DFT results

r²SCAN gives the (20-1) surface of Bi3RhZrIr3O14 in C2/m a surface formation energy of 1.2 J m-2.

r²SCAN predicts that the (0001) surface of CsKLiSb in P-3m1 has a surface formation energy of 0.0 J m-2.

r²SCAN gives the monoclinic Co$_2$RuBe$_3$(110) surface in No. 12 a surface formation energy of 2.5 J m-2.

r²SCAN gives the (610) surface plane of tellurite (tellurium dioxide) a surface formation energy of 0.2 J m-2.

GGA-PBEsol gives the tetragonal Cr$_3$Th$_4$N$_8$(001) surface in No. 139 a surface formation energy of 1.7 J m-2.

r2SCAN+rVV10 predicts that the monoclinic dinitrogen tetroxide(21$\bar{2}$) surface has a surface formation energy of 0.2 J m-2.

r²SCAN predicts that the (111) surface of BaB4O7 in Pmn21 has a surface formation energy of 1.0 J m-2.

r²SCAN predicts that the (010) surface of B4C in Cmc21 has a surface formation energy of 3.2 J m-2.

r²SCAN predicts that the (210) surface plane of monoclinic iron palladium (FePd) in No. 11 has a surface formation energy of 1.7 J m-2.

r2SCAN+rVV10 predicts that the (010) surface plane of orthorhombic cobalt ditelluride (CoTe$_2$) in No. 61 has a surface formation energy of 0.6 J m-2.

r²SCAN predicts that the cubic V$_2$MnCo$_3$Si$_2$(211) surface in No. 224 has a surface formation energy of 2.6 J m-2.

r2SCAN+rVV10 gives the orthorhombic AgHg$_2$InTe$_4$(100) surface in No. 31 (remark: perhaps lowered by a distortion) a surface formation energy of 0.3 J m-2.

r2SCAN+rVV10 gives the (110) surface of FeCoRuSi in F-43m a surface formation energy of 2.6 J m-2.

r²SCAN predicts that the (331) surface of Mn2NbAl in Fm-3m has a surface formation energy of 2.0 J m-2.

r²SCAN predicts that the (01-15) surface of Pt2Al3Si in R3m has a surface formation energy of 1.4 J m-2.

r²SCAN gives the orthorhombic Pd$_2$TiO$_6$(130) surface in No. 65 a surface formation energy of 1.4 J m-2.